When the V_Se⁰ defect (next to 6 Sn) in Sn₃PbSe₄ (tin lead selenide) [No. 221] (32-atom cell, from the pure elements) is calculated with r2SCAN (remark: doubtful), the E_form is 2.38 eV.
When a (112̄0)-oriented Ga₄P₂AsSb surface [No. 160] (10.2 Å film) is calculated with PBE0, the ionization potential is 5.54 eV.
When an ultrathin sheet of GeBiSbTe₄ [No. 160] (1 layer) is calculated with HSE06@PBE (remark: doubtful), the electron affinity χ is 4.11 eV.
When an ultrathin sheet of α-PtO₂ [No. 164] (2 layers) is calculated with rev-vdW-DF2, the electron affinity χ is 5.76 eV.
When a neutral Ge vacancy in GeC2Si5 [Amm2] (32-atom cell, from the pure elements) is calculated with WC (remark: doubtful: it includes the strain energy of another functional's geometry), the E_form is -0.52 eV.
When a (001)-oriented bcc Fe surface (7.1 Å film) is calculated with PBE, the surface formation energy is 2.50 J m-2. Experiment gives Fe (δ, Im-3m) a mean surface energy of 2.08 J/m² (at the melting point).
We ran r²SCAN+D3(BJ) on the V_S⁰ defect (site 6 of 8) in NbWMo₂S₈ (niobium tungsten molybdenum sulfide) [No. 1] (24-atom cell) and found that its mean radial displacement of the defect's first coordination shell (positive outward) is -0.018 Å and its maximum host-atom displacement is 0.056 Å.
When the Zn_Mg defect in MgO (magnesium oxide) (1 in 16) is calculated with PBEsol, the substitutional energy is 2.84 eV.